First-principles data

compound, space group, theory, remark, result
Au5Cr, Pmmm, DFT-PBEsol, doubtful: it relaxed to a cell whose proportions differ from the given one's by over 8%, theoretical band gap 0.00 eV
Al2Ga3InN6, C222, DFT (r2SCAN), without LO-TO splitting, ω_max(Γ) 728 cm-1